Calculated properties

With DFT-PBE, we obtain for BiCaBa (space group I4/mmm) a volume of 39.9 Å³/atom.
With DFT-r2SCAN, we obtain for the (211) surface of CaPt (space group Pm-3m) a work function of 3.15 eV.
With r²SCAN+rVV10, we obtain for Ge<sub>2</sub>As<sub>2</sub>S (space group Cc) a density of 4.65 g/cm³, an energy above competing phases of 54 meV/atom and a cohesive energy of 3.58 eV/atom.
Calculations on Na3TbCl6 (space group P-31c) with DFT-r2SCAN yield a density of 2.87 g/cm³ and an energy above competing phases of 9 meV/atom.